First-principles data

Within ωB97M-V//r2SCAN+rVV10, Al(NEt2)3 adsorbed on α-cristobalite SiO2(101) with 4.9 single silanols per nm² (molecular adsorbate, areal density 0.61 nm⁻²) (remark: the same calculation in r2SCAN+rVV10 missed its lab check; counts from the monomer, though the vapour can be largely dimers; at best metastable, as a reacted form is lower in r2SCAN+rVV10) is found to have a ΔE_ads (negative means binding) of -1.53 eV.

ZrO2 (polar orthorhombic, No. 29) doped with Ga and Ta on 6.25% and 6.25% of the cation sites respectively (zero external stress, single Zr28Ga2Ta2O64 SQS cell, concerted ferroelectric switching via tetragonal geometry) was studied in GGA-PBEsol (remark: not checked against measurements), where its ferroelectric switching barrier equals 24.5 meV per formula unit, its total energy change on polarization reversal with the dopant configuration frozen equals 2.4 meV per formula unit and its c-axis spontaneous polarization, half the polarization change on switching equals 49.6 μC cm⁻².

Within ωB97X-D3(BJ), gaseous V(SiH3)3 (name: tris(silyl)vanadium) is found to have a q_Hirshfeld(V) of 0.16 e, a least positive Hirshfeld charge on one silyl ligand of -0.21 e, a most positive Hirshfeld charge on one silyl ligand of 0.03 e, a Hirshfeld spin population on the V atom of 1.85, a lowest Hirshfeld spin population on one silyl ligand of 0.04 and a highest Hirshfeld spin population on one silyl ligand of 0.05.

the gas-phase dissociative ionization e⁻ + OAc → CO2 + CH3⁺ + 2 e⁻ (parent molecule: the neutral radical of the acetato ligand) was studied in PBE0-D3(BJ)//ωB97X-D3(BJ) (remark: not checked against measurements), where its thermodynamic threshold energy at 0 K equals 9.55 eV.